{"compound": "WZnN₂", "space_group": "P6₃mc", "method": "r²SCAN", "unit cell dimension a [Å]": 2.923, "c-axis length [Å]": 11.48, "ρ_calc [g/cm³]": 10.84, "mean nearest-neighbor separation [Å]": 1.994, "average distance d_avg from W to the 6 nearest atoms [Å]": 2.119}
{"compound": "Sr₂H₂O₂ClBr", "space_group": "P3m1", "method": "r²SCAN", "unit cell dimension a [Å]": 4.175, "c-axis length [Å]": 10.26, "ρ_calc [g/cm³]": 3.479, "mean nearest-neighbor separation [Å]": 1.826, "average distance d_avg from Sr to the 3 nearest atoms [Å]": 2.497}
{"compound": "AuPO₂", "space_group": "Pm", "method": "HSE06+D3", "unit cell dimension a [Å]": 4.369, "unit cell dimension b [Å]": 2.741, "c-axis length [Å]": 5.263, "ρ_calc [g/cm³]": 6.963, "mean nearest-neighbor separation [Å]": 1.688, "β (conventional cell) [°]": 100.5}
{"compound": "WV₃Zr₂", "space_group": "R3̄m", "method": "r²SCAN", "unit cell dimension a [Å]": 5.339, "c-axis length [Å]": 12.38, "ρ_calc [g/cm³]": 8.466, "mean nearest-neighbor separation [Å]": 2.716, "average distance d_avg from V to the 6 nearest atoms [Å]": 2.638}